Calculated properties

Task: estimate the DFT (PBEsol) result for a neutral Ga vacancy (VGa) (next to 1 As and 3 P) in monoclinic Ga₆P₅As (space group P2) (24-atom cell, from the pure elements) (remark: doubtful: it relaxed to a cell whose proportions differ from the given one's by over 8%).
Answer: defect formation energy 3.86 eV

Q: What does DFT (PBEsol) give for a neutral Si-on-Al antisite defect (SiAl) in tetragonal LaAl₂Si₂ (lanthanum aluminum silicide) (space group I4/mmm) (45-atom cell, from the pure elements)?
A: The defect formation energy is 0.79 eV.

Task: estimate the rMS-RPBEl result for a neutral Sr vacancy in SrCaAg (space group I4mm) (27-atom cell, from the pure elements) (remark: doubtful: it includes the strain energy of another functional's geometry).
Answer: defect formation energy 0.89 eV

Task: estimate the hybrid DFT (HSE06) result for a neutral Sr vacancy (VSr) in monoclinic InSr₂SbO₆ (space group C2/m) (30-atom cell, from the pure elements) (remark: doubtful: it includes the strain energy of another functional's geometry).
Answer: defect formation energy 10.65 eV

Q: What does MACE-MPA-0 (machine-learned potential) give for a neutral Ge-on-Co antisite defect (GeCo) in cubic TiMnCoGe (titanium manganese cobalt germanide) (space group F4̄3m) (32-atom cell, from the pure elements)?
A: The defect formation energy is 2.55 eV.

Q: What does SevenNet-0 (machine-learned potential) give for a neutral P vacancy (VP) (site 1 of 7) in monoclinic ordered Ta₀.₂₅Nb₀.₇₅As₀.₁₂₅P₀.₈₇₅ (space group Pm) (32-atom cell, from the pure elements)?
A: The defect formation energy is 2.84 eV.

Q: What does r²SCAN+rVV10 give for a neutral Mn-on-Cu antisite in MnCu2Ga (space group P4/mmm) (32-atom cell, from the pure elements)?
A: The defect formation energy is 0.10 eV.

Q: What does DFT (PBEsol) give for a neutral S-on-Hg antisite defect (SHg) in trigonal BeCdHgS₃ (beryllium cadmium mercury sulfide) (space group P3m1) (24-atom cell, from the pure elements)?
A: The defect formation energy is 2.43 eV.